| Formula | Symmetry | System | Theory | Remark | Result |
|---|---|---|---|---|---|
| Sc3Te2Se | P-3m1 | -3% uniaxial strain along [0001] | r2SCAN | without LO-TO splitting | highest zone-center phonon frequency 233 cm⁻¹ |
| Cs1 F1 H1 O1 Rb1 | No. 8 | - | PBEsol | - | volume 23 Å³ per atom |
| Au3 Nb2 | No. 69 | - | r²SCAN+SOC | - | density of states within about 0.4 eV of the Fermi level 0.686 states/eV per atom |
| B6 Ga1 Mn2 | No. 166 | at the lattice parameters of Al2GaB6 | HSE06 | - | lowest optical phonon at the zone centre (negative if imaginary) 144.2 cm⁻¹ |
| D022 TaNi3 | No. 139 | - | PBEsol | - | resistivity at 300 K 9 μΩ cm |
| Mn1 Ni3 S4 | No. 215 | (110) plane strained biaxially by -0.75% | HSE06 | - | volume 16 Å³ per atom |
| I3 Rb2 Tl1 | No. 71 | (001) plane strained biaxially by +0.75% | HSE06 | - | volume 50 Å³ per atom |
| Ca2 N4 Ti1 Zr1 | No. 99 | - | PBEsol | - | theoretical band gap 1.0 eV |